Calculated properties

(11-20)-oriented trigonal Ga2AlAs2Sb surface [P3m1, no. 156], film 4.1 angstroms in thickness / LDA / electron affinity χ 4.0 eV
diamond cubic Si [Fd-3m], (111) surface, 6.3 Å film, hydrogen-capped / r2SCAN / electron affinity χ 3.4 eV
(001)-oriented diamond-cubic germanium surface, 10.0 Å layer with hydrogen surface passivation / PBEsol / electron affinity χ 3.6 eV
(110)-oriented tetragonal Sc3Y2N5 surface [I4/mmm, no. 139], film 7.1 angstroms in thickness / r2SCAN+D3(BJ)-ATM / electron affinity χ 2.7 eV